DFT results

crystal, symmetry, system, method, remark, result
Cu2GeSnY2, P-6m2, -, GGA-PBEsol, -, average DOS within approximately ±0.2 eV of the Fermi level 0.355 states/eV per atom; G_Hill 55.67 GPa; E_VRH 138.4 GPa; single-crystal elastic constant C11 193.8 GPa; single-crystal elastic constant C12 68.39 GPa; single-crystal elastic constant C13 57.29 GPa
AlNiRuTi, F-43m, lattice parameters set to TiRuRhAl values, r²SCAN, -, average DOS within approximately ±0.2 eV of the Fermi level 0.551 states/eV per atom; average Fermi velocity 3.336 10⁵ m/s; spin polarization P close to the Fermi level 18.19 %; maximum site-projected spin moment 0.514 μB
Ga3NiSc2, P3m1, -, GGA-PBEsol, without LO-TO splitting, highest phonon wavenumber at q = 0 (without LO–TO splitting) 257 1/cm
AgNi3Ru2, P4/mmm, -, MACE-MPA-0 (machine-learned potential), -, volume per atom 13.1 A^3/atom
Hf3S2Se2Te2, P3m1, "-2.25% (0001) biaxial strain, out-of-plane dimension fixed", LDA, -, calculated band gap 0.00 eV
BiRbSTe, R3m, -, PET-OMAD-S (machine-learned potential), -, single-crystal elastic constant C44 20.46 GPa; Poisson's ratio from the Hill-averaged bulk and shear moduli 0.260; longitudinal sound velocity vl (polycrystalline) 3.072 km/s; polycrystalline shear wave velocity 1.749 km/s; Debye characteristic temperature from elastic data 181.0 K
AlAs2GaIn2PSb, Pm, -, r²SCAN, -, highest Γ-point phonon frequency of the simulation cell 387.0 1/cm; mixing energy relative to GaAl3As2PSb and GaIn3As2PSb in the Pm structure -5.36 meV per atom
NiRu, Pm-3m, lattice parameters set to NiMn values, GGA-PBEsol, -, average DOS within approximately ±0.2 eV of the Fermi level 1.155 states/eV per atom; average Fermi velocity 4.194 10⁵ m/s; maximum site-projected spin moment 0.000 μB